DFT results

r2SCAN gives orthorhombic Sc$_3$AsS$_2$ (space group Immm) an electronic density of states near the Fermi level (within about 0.4 eV) of 0.450 states/eV per atom. HSE06 predicts that monoclinic CoPdPt$_6$Ge$_4$ (space group Pm) has an electronic density of states near the Fermi level (within about 0.4 eV) of 0.216 states/eV per atom. r2SCAN gives tetragonal FeCo$_2$Ni$_2$ (space group P4/n) (superlattice with a 2 + 2 repeat) an electronic density of states near the Fermi level (within about 0.4 eV) of 0.833 states/eV per atom, a spin polarisation near the Fermi level of -67.80 % and a maximum local spin moment of 2.961 μ_B. PBEsol predicts that orthorhombic Mo$_2$IrPt$_5$ (space group Amm2) has an electronic density of states near the Fermi level (within about 0.4 eV) of 0.916 states/eV per atom. vdW-DF-cx gives trigonal ZrNiCuAl (space group P$\bar{3}$m1) an electronic density of states near the Fermi level (within about 0.4 eV) of 0.539 states/eV per atom. PBEsol+SOC predicts that Mn2Co4AlGe (space group P4/mmm) (1 + 1 superlattice) has an electronic density of states near the Fermi level (within about 0.4 eV) of 0.485 states/eV per atom, a maximum local spin moment of 2.803 μ_B and a magnitude of the largest atomic orbital magnetic moment of 0.021 μ_B. HSE06 gives hexagonal gadolinium trihydride (space group P6$_3$/mmc) an electronic density of states near the Fermi level (within about 0.4 eV) of 0.017 states/eV per atom and a maximum local spin moment of 6.864 μ_B. PBEsol predicts that trigonal CuPdAu$_2$Ni$_2$Sn$_4$ (space group P3m1) (superlattice with a 2 + 2 repeat) has an electronic density of states near the Fermi level (within about 0.4 eV) of 0.363 states/eV per atom. AM05 gives trigonal YLuTa$_2$N$_4$ (space group P$\bar{3}$m1) (superlattice with a 1 + 1 repeat) an electronic density of states near the Fermi level (within about 0.4 eV) of 0.043 states/eV per atom. SCAN predicts that HfZrTi2N4 (space group P2/m) has an electronic density of states near the Fermi level (within about 0.4 eV) of 0.386 states/eV per atom. r2SCAN predicts that orthorhombic HfTaSi (space group Ima2) has an electronic density of states near the Fermi level (within about 0.4 eV) of 0.484 states/eV per atom. r2SCAN+D3(BJ) gives VSe2 (space group P-3m1) an electronic density of states near the Fermi level (within about 0.4 eV) of 0.586 states/eV per atom, a spin polarisation near the Fermi level of 78.19 % and a maximum local spin moment of 1.319 μ_B. HSE06 gives ZrNbMo2Si2 (space group Pmn21) an electronic density of states near the Fermi level (within about 0.4 eV) of 0.454 states/eV per atom. PBEsol gives ScCu4Sn (space group F-43m) an electronic density of states near the Fermi level (within about 0.4 eV) of 0.593 states/eV per atom. HSE06 gives tetragonal Li$_2$RuIrNi$_2$Ga$_2$ (space group P$\bar{4}$m2) (superlattice with a 1 + 1 repeat) an electronic density of states near the Fermi level (within about 0.4 eV) of 0.329 states/eV per atom. PBEsol predicts that LiPdCu6 (space group P4/mmm) (1 + 1 superlattice) has an electronic density of states near the Fermi level (within about 0.4 eV) of 0.281 states/eV per atom, a Voigt–Reuss–Hill shear modulus of 54.54 GPa, an E$_{VRH}$ of 144.7 GPa, a ν$_{VRH}$ of 0.327, a longitudinal wave velocity of the polycrystalline aggregate of 4.937 km/s and a polycrystalline transverse sound velocity of 2.504 km/s. MS2 predicts that TaPtSe4 (space group P-3m1) (1 + 1 superlattice) has an electronic density of states near the Fermi level (within about 0.4 eV) of 0.309 states/eV per atom. WC gives orthorhombic ZrCrV$_4$C$_2$ (space group Amm2) (superlattice with a 1 + 1 repeat) an electronic density of states near the Fermi level (within about 0.4 eV) of 0.752 states/eV per atom. r2SCAN+rVV10 gives rhombohedral TiSeS (space group R3m) (superlattice with a 2 + 2 repeat) an electronic density of states near the Fermi level (within about 0.4 eV) of 0.279 states/eV per atom. PBEsol predicts that cubic TaRu$_2$In (space group Fm$\bar{3}$m) has an electronic density of states near the Fermi level (within about 0.4 eV) of 0.271 states/eV per atom. r2SCAN gives GdLuTi4Ir4 (space group P4/mmm) (1 + 1 superlattice) an electronic density of states near the Fermi level (within about 0.4 eV) of 0.794 states/eV per atom, a spin polarisation near the Fermi level of 2.41 % and a maximum local spin moment of 7.330 μ_B. LDA gives orthorhombic Pt$_2$Ag$_5$Au$_5$ (space group Pmma) (superlattice with a 2 + 2 repeat) an electronic density of states near the Fermi level (within about 0.4 eV) of 0.383 states/eV per atom. r2SCAN-L predicts that orthorhombic ordered YSn$_{0.5}$Ge$_{0.5}$ (space group Amm2) (superlattice with a 1 + 1 repeat) has an electronic density of states near the Fermi level (within about 0.4 eV) of 0.525 states/eV per atom. PBEsol gives rhombohedral Ca$_2$Ir$_3$Pb (space group R$\bar{3}$m) an electronic density of states near the Fermi level (within about 0.4 eV) of 0.895 states/eV per atom. HSEsol gives monoclinic CoNiAlSi$_2$ (space group P2/m) (superlattice with a 1 + 1 repeat) an electronic density of states near the Fermi level (within about 0.4 eV) of 0.176 states/eV per atom. r2SCAN+SOC gives cubic WRe$_4$Al (space group F$\bar{4}$3m) an electronic density of states near the Fermi level (within about 0.4 eV) of 0.760 states/eV per atom. r2SCAN-L predicts that tetragonal TiFe$_2$Al (space group P4/mmm) has an electronic density of states near the Fermi level (within about 0.4 eV) of 1.060 states/eV per atom, a spin polarisation near the Fermi level of -39.86 % and a maximum local spin moment of 0.356 μ_B. LDA+SOC predicts that C15 LaOs$_2$ has an electronic density of states near the Fermi level (within about 0.4 eV) of 1.126 states/eV per atom. r2SCAN+D3(BJ) predicts that hexagonal niobium ditelluride (space group P$\bar{6}$m2) has an electronic density of states near the Fermi level (within about 0.4 eV) of 0.747 states/eV per atom. WC gives Ag3Sn (space group Imm2) an electronic density of states near the Fermi level (within about 0.4 eV) of 0.278 states/eV per atom. SCAN predicts that orthorhombic AgCuAuInBi$_2$ (space group Pmm2) (superlattice with a 1 + 1 repeat) has an electronic density of states near the Fermi level (within about 0.4 eV) of 0.348 states/eV per atom. optB88-vdW predicts that tetragonal SrRhO (space group P4$_2$/mmc) has an electronic density of states near the Fermi level (within about 0.4 eV) of 0.699 states/eV per atom.